Calculated properties

Crystal, Case, Method, Remark, Result
amorphous Ga-Zn mixed oxide with a molar Ga-to-Zn ratio of 1:5, "Ga atom (bonded to 4 O; 3.84 Å from the defect) at an O vacancy holding two H (charge 0; as two H on metals; the missing O was bonded to 1 Ga and 3 Zn; nearest metals Ga at 1.8 Å, Zn at 2.0 Å, Zn at 2.7 Å, Zn at 2.8 Å and Zn at 3.1 Å)", r²SCAN, such values missed their lab check; a learned potential made the glass, C_Q (e²qQ/h) of ⁷¹Ga 16.7 MHz; EFG asymmetry parameter η 0.20
gas-phase dissociative ionization e⁻ + MoOCl(NEtMe) → MoOCl⁺ + NEtMe + 2 e⁻, -, CCSD(T)//ωB97X-D3(BJ), not checked against measurements; some of this molecule's thresholds have a large triples correction; a ground state's spin is unsure, "E_th (thermochemical, 0 K) 11.79 eV"